Calculated properties

Compound	Space group	Case	Functional	Remark	Result
Rh4CuAl5	P4/mmm	-	SOGGA11	-	density of states within about 0.2 eV of the Fermi energy 0.261 states/eV per atom; Voigt–Reuss–Hill shear modulus 86.28 GPa; isotropic Young's modulus in the Voigt–Reuss–Hill (VRH) scheme 221.0 GPa; C11 283.1 GPa; C12 114.2 GPa; C13 120.6 GPa
PtNi3Si2	P-6m2	at 3 GPa	LDA	-	density of states within about 0.2 eV of the Fermi energy 0.550 states/eV per atom
Hf3ScP2	P-4m2	on the lattice of Hf3ScAs2	rSCAN	-	density of states within about 0.2 eV of the Fermi energy 0.674 states/eV per atom
Ni2CuIn	P4/mmm	-	PBEsol+SOC	-	density of states within about 0.2 eV of the Fermi energy 0.343 states/eV per atom
PtPd4Cu3	Pmmm	on the lattice of PtAu4Cu3	r²SCAN	-	density of states within about 0.2 eV of the Fermi energy 0.883 states/eV per atom
UCo5Si3	P4/mmm	(001) plane strained biaxially by +2.25%, remaining dimensions unchanged	GGA-PBEsol	doubtful: a control may not isolate what it is meant to, or may not be quite as described	density of states within about 0.2 eV of the Fermi energy 1.552 states/eV per atom; highest spin moment of any atom 1.450 μB
RhCoNi2Al4	Amm2	-	HSE	-	density of states within about 0.2 eV of the Fermi energy 0.237 states/eV per atom; spin polarisation near the Fermi level -0.84 %; highest spin moment of any atom 1.378 μB
Mg3RuPd2Sn3	P-62m	-	SCAN	doubtful	density of states within about 0.2 eV of the Fermi energy 0.438 states/eV per atom
Pd6BiAs	R-3m	under uniaxial strain of +1.5% in the [0001] direction	MS1	-	density of states within about 0.2 eV of the Fermi energy 0.631 states/eV per atom
CrPt5	P4/mmm	-	WC	-	density of states within about 0.2 eV of the Fermi energy 1.245 states/eV per atom; spin polarisation near the Fermi level 5.17 %; highest spin moment of any atom 0.491 μB; MAE per atom (> 0 for easy axis) 0.010 meV per atom; magnetocrystalline anisotropy energy density (positive for an easy axis) 0.108 MJ/m³; orbital magnetic moment of the most magnetic element 0.017 μB
Sr2Ni2Al	Immm	-	LDA	-	density of states within about 0.2 eV of the Fermi energy 0.543 states/eV per atom
Lu2ZnSi	P4/mmm	-	HSE	doubtful	density of states within about 0.2 eV of the Fermi energy 0.345 states/eV per atom